Calculated properties

We ran GGA-PBE on ordered PbSe₀.₅Te₀.₅ (#166) and found that its lowest optical phonon at the zone centre (negative if imaginary) is 21.01 cm⁻¹.